First-principles data

formula, system, method, remark, work function [eV]
Pd5CoBr2, "2D form, lattice fixed to that of CoPd5I2", HSE06, doubtful: this k-mesh is coarse for a metal, 5.5
carbon (C), "2D form, +0.75% in-plane uniaxial strain perpendicular to the shortest lattice vector", LDA, doubtful, 4.5
SnTiS2Se2, 2D form, HSE06, doubtful: this k-mesh is coarse for a metal, 5.8
cadmium oxide (CdO), 2D form, PBE, -, 4.3
TaHfSe4, "2D form, -2% in-plane uniaxial strain perpendicular to the shortest lattice vector", PBEsol, -, 4.9
TaNbS2Se2, "sheet, +0.8% biaxial strain in its plane", AM05, -, 4.9
GeBi2Se4, 2D form, LDA, doubtful, 5.0
SnNbTe4, 2D form, PBEsol, -, 4.9